DFT results

Calculations on Ca2Pt3Si5 [Ibam, #72] with r²SCAN yield a ⟨V_Bader⟩(Ca) of 12.8 Å3, a ⟨V_Bader⟩(Pt) of 24.8 Å3 and a ⟨V_Bader⟩(Si) of 14.4 Å3.

Calculations on Ti3TaGa2N2 [P3m1, #156] with r²SCAN yield a ⟨V_Bader⟩(Ti) of 9.7 Å3, a ⟨V_Bader⟩(Ta) of 14.2 Å3, a ⟨V_Bader⟩(Ga) of 19.8 Å3 and a ⟨V_Bader⟩(N) of 10.9 Å3.

Calculations on Ba8Bi4O17 [Cm, #8] with r²SCAN yield a ⟨V_Bader⟩(Ba) of 24.7 Å3, a ⟨V_Bader⟩(Bi) of 14.5 Å3 and a ⟨V_Bader⟩(O) of 15.7 Å3.

With r2SCAN+rVV10, we obtain for C10H24CuN4O14 [P-1, #2] a ⟨V_Bader⟩(N) of 12.8 Å3, a ⟨V_Bader⟩(H) of 3.5 Å3, a ⟨V_Bader⟩(Cu) of 9.5 Å3, a ⟨V_Bader⟩(C) of 6.1 Å3 and a ⟨V_Bader⟩(O) of 16.9 Å3.